First-principles data

Q: What does r²SCAN+U give for BiNiSc2O6 [R3]?
A: The minimum Sc–O interatomic distance is 2.06 angstrom, the minimum Ni–O interatomic distance is 2.11 angstrom and the minimum Bi–O interatomic distance is 2.20 angstrom.

Task: estimate the r²SCAN+U result for SrCoPuO6 [P-31c].
Answer: minimum Co–O interatomic distance 1.92 angstrom, minimum Pu–O interatomic distance 2.00 angstrom and minimum Sr–O interatomic distance 2.51 angstrom

Task: estimate the r2SCAN result for Y2Co3Ru [P6_3/mmc].
Answer: minimum Co–Co interatomic distance 2.46 angstrom, minimum Co–Ru interatomic distance 2.68 angstrom and minimum Y–Ru interatomic distance 2.94 angstrom

Task: estimate the r²SCAN+U result for SrLaMnTiO6 [P2/c].
Answer: minimum Ti–O interatomic distance 1.92 angstrom, minimum Mn–O interatomic distance 1.96 angstrom, minimum La–O interatomic distance 2.47 angstrom and minimum Sr–O interatomic distance 2.53 angstrom

Task: estimate the r²SCAN+rVV10 result for C18H18N4O8S2Zn [P-1].
Answer: minimum N–Zn interatomic distance 2.11 angstrom

Task: estimate the r²SCAN+rVV10 result for MgAs2I8 [P-1].
Answer: minimum As–I interatomic distance 2.58 angstrom and minimum Mg–I interatomic distance 2.86 angstrom

Q: What does r2SCAN give for VGe2 [I4/mmm]?
A: The minimum Ge–Ge interatomic distance is 2.63 angstrom and the minimum V–Ge interatomic distance is 2.65 angstrom.

Task: estimate the r²SCAN+U+rVV10 result for KMnTiCl6 [C2/c].
Answer: minimum Ti–Cl interatomic distance 2.43 angstrom, minimum Mn–Cl interatomic distance 2.51 angstrom and minimum K–Cl interatomic distance 3.07 angstrom

Task: estimate the r²SCAN+rVV10 result for TlCdBrCl2 [Cmcm].
Answer: minimum Cd–Cl interatomic distance 2.44 angstrom, minimum Cd–Br interatomic distance 2.94 angstrom and minimum Tl–Cl interatomic distance 3.17 angstrom

Q: What does r²SCAN+rVV10 give for BaP2S6 [C2/c]?
A: The minimum P–S interatomic distance is 1.95 angstrom and the minimum Ba–S interatomic distance is 3.21 angstrom.

Q: What does r²SCAN+rVV10 give for Na2Ca3PaTe6 [C2/m]?
A: The minimum Pa–Te interatomic distance is 3.09 angstrom, the minimum Ca–Te interatomic distance is 3.14 angstrom and the minimum Na–Te interatomic distance is 3.19 angstrom.

Task: estimate the r2SCAN result for Zr3Cu3Zn8 [Immm].
Answer: minimum Zn–Zn interatomic distance 2.40 angstrom, minimum Cu–Zn interatomic distance 2.43 angstrom, minimum Zr–Cu interatomic distance 2.86 angstrom and minimum Zr–Zn interatomic distance 2.91 angstrom